DFT results

According to GGA-PBEsol, a neutral vacant Hf site (VHf) (site 2 of 4) in Hf8C3N5 (P-1, no. 2) (32-atom supercell, referenced to the pure elements) has a formation enthalpy of 5.37 eV. At the r²SCAN level, RuNiSi4 (100) (C2/m, no. 12) (18.8 Å thin film) shows a density of states within about 0.2 eV of the Fermi energy of 0.296 states/eV per atom. According to GGA-PBE, GaAl5As5P (Pmm2, no. 25) has a cell volume per atom of 23.1 Å³/atom. According to GGA-PBEsol, NbVO5 (010) (Cm, no. 8) (3.7 Å thin film) has a surface energy of 0.51 J/m2.